When Ta on Ge's site in Ge4SeS3 [P-1] (an ordered alloy, on the 2i site with 3 S neighbours at a mean 2.44 Å) is calculated with DD-RSH-CAM, the distance from the Ta atom to its nearest neighbour, S (charge +3) is 2.26 Å, the displacement of the Ta atom from the lattice site (charge +3) is 0.78 Å, the distance from the Ta atom to its nearest neighbour, S (charge +2) is 2.35 Å, the displacement of the Ta atom from the lattice site (charge +2) is 0.61 Å, the distance from the Ta atom to its nearest neighbour, S (charge +1) is 2.39 Å and the displacement of the Ta atom from the lattice site (charge +1) is 0.75 Å.